DFT results

Compound; Case; Theory; Remark; Result
bare TiN(100); "surface Ti atom (bonded to 5 N, and to S of the adsorbate; level with the adsorbate-free surface's top heavy atom) beside intact adsorbed COS, coverage 0.86 per nm²"; r2SCAN ΔSCF on r2SCAN+rVV10 geometries; its lab check passed, but had no case like this; "core-level Ti 2p3/2 binding-energy shift (relative to the substrate's own line) 0.12 eV; initial-state part of the Ti 2p3/2 shift (relative to the substrate's own line) 0.21 eV; final-state (screening) part of the Ti 2p3/2 shift (relative to the substrate's own line) -0.09 eV"
hydroxylated anatase TiO2(001), with 4.7 terminal OH per nm²; "Ti atom (in I3Ti; bonded to 3 I, and to 2 O of the surface) of the adsorbed product of the step O-H* + TiI4 → O-TiI3* + HI, coverage 0.78 per nm²"; r2SCAN ΔSCF on r2SCAN+rVV10 geometries; "not checked against measurements; the real surface's full reconstruction is left out; the product may have lower forms; less sure for a transition metal in a compound"; "core-level Ti 2p3/2 binding-energy shift (relative to Ti bonded to 4 I in gaseous titanium tetraiodide) -0.79 eV; initial-state part of the Ti 2p3/2 shift (relative to Ti bonded to 4 I in gaseous titanium tetraiodide) 0.01 eV; final-state (screening) part of the Ti 2p3/2 shift (relative to Ti bonded to 4 I in gaseous titanium tetraiodide) -0.80 eV"